Computed values

* PH₃/Nb(110), clean surface, adsorbed without dissociation, 0.81/nm²: vdW-DF2 (remark: partly dissociated, with a bond stretched by over 18%; at best metastable, as a reacted form is lower in r2SCAN+rVV10) shortest bond from adsorbate P to surface Nb 2.54 Å